DFT results

Formula  Symmetry  Case  Method  RMS atomic displacement from lattice sites [angstrom]  max. principal strain vs. ideal crystal of equal volume, any cell, ±2 % points [%]
AlZr3  Pm-3m  Zr randomly substituted for Al, Al-site fraction 23%, overall site fraction 5.8/100  PBEsol  0.06  0.5